r2SCAN predicts that Zr4H (P3m1) has a V/N of 19.5 Å³ per atom. r2SCAN predicts that CaLuYO4 (calcium lutetium yttrium oxide) (Pnma, No. 62) has a V/N of 13.4 Å³ per atom. r2SCANh predicts that Na2BiCu4O8 (sodium bismuth copper oxide) (Ibam, No. 72) has a V/N of 12.1 Å³ per atom. r2SCAN predicts that In2Nb5N6 (P-6m2) has a V/N of 12.8 Å³ per atom.